At the rev-vdW-DF2 level, EtCpH adsorbed on the Ru(10-15) surface (EtCpH: 1-ethylcyclopentadiene) shows a shortest bond from adsorbate H to surface Ru of 1.99 Å, a shortest bond from adsorbate C to surface Ru of 2.15 Å and a longest C-C bond length within the adsorbate of 1.53 Å.